B2 LuCd by DFT-r2SCAN => T_c assuming an effective Coulomb repulsion μ* of 0.10 0.00 K, T_c assuming an effective Coulomb repulsion μ* of 0.16 0.00 K